First-principles data

| Compound | Symmetry | Functional | Remark | Formation energy [eV per atom] |
|---|---|---|---|---|
| In2Al5GaSe4S4 | Cm | PET-OMAD-S+D3(BJ) (machine-learned potential) | - | -0.7 |
| Si3Te4 | C2/m | MS2 | doubtful: it includes the strain energy of another functional's geometry | 0.2 |